Calculated properties

LaSc2Au3 [P4/mmm]; r2SCAN; lanthanum 5d density of states at the Fermi energy per eV per lanthanum atom: 1.20; lanthanum 4f density of states at the Fermi energy per eV per lanthanum atom: 0.12; scandium 3d density of states at the Fermi energy per eV per scandium atom: 0.71; gold 5d density of states at the Fermi energy per eV per gold atom: 0.086
V4InGeN2 [P-6m2]; r2SCAN; vanadium 3d density of states at the Fermi energy per eV per vanadium atom: 0.81; indium 5s density of states at the Fermi energy per eV per indium atom: 0.032; indium 5p density of states at the Fermi energy per eV per indium atom: 0.13; germanium 4s density of states at the Fermi energy per eV per germanium atom: 0.010; germanium 4p density of states at the Fermi energy per eV per germanium atom: 0.15; nitrogen 2p density of states at the Fermi energy per eV per nitrogen atom: 0.063